[r2SCAN+rVV10] Zn3BeTe4 (R3m), (11-20) surface: surface energy γ = 0.43 J/m2
[r²SCAN] hexagonal molybdenum oxide MoO₃(11-20) slab (P6₃cm, hexagonal): surface energy γ = 0.56 J/m2
[r²SCAN] monoclinic LiAgZn₄Al₂O₈(10-1) slab (P2₁/c, monoclinic): surface energy γ = 0.95 J/m2
[r2SCAN+rVV10] monoclinic potassium sodium tin sulfide K₃NaSn₂S₆(10-1) slab (C2/m, monoclinic): surface energy γ = 0.32 J/m2
[r²SCAN] defect pyrochlore CsTaTeO₆(301) slab (Imma, orthorhombic) (remark: may be polar): surface energy γ = 1.20 J/m2
[r²SCAN] monoclinic Ba₂Ca₃O(O₂)₄(201) slab (C2, monoclinic): surface energy γ = 0.48 J/m2
[r²SCAN] rhombohedral Ti₂NS₂(0001) slab (R-3m, rhombohedral): surface energy γ = 0.05 J/m2
[r²SCAN] triclinic lithium magnesium gallium telluride Li₂MgGa₄Te₈(210) slab (P1, triclinic): surface energy γ = 0.36 J/m2